C1 Si1 (#216), Ti_Si at the Si core of the 30° Shockley partial dislocation, Burgers vector 1/6⟨112⟩, line along ⟨110⟩, glide plane (111), core structure: glide set, with its core atoms paired along the line, one defect per 12.3 Å of line | DFT-r2SCAN | nearest-neighbor distance of Ti at the dislocation core, charge state 0: 2.02 angstrom | Löwdin atomic charge of Ti at the dislocation core (defect charge state 0): 1.20 e | distance from the dislocation core center to the most stable site, q = 0: 2.5 angstrom | percentage excess in Voronoi volume, in the pristine core, at its preferred site in charge state 0: 5.8 %
an extra Ti atom in fluorosilicate glass (SiOF) with 7% F, charge 0, mean over cells' lowest sites | DFT-r2SCAN (remark: this method missed its lab check; the glass is a bond-switching model) | distance from Ti to its nearest neighbor: 1.84 angstrom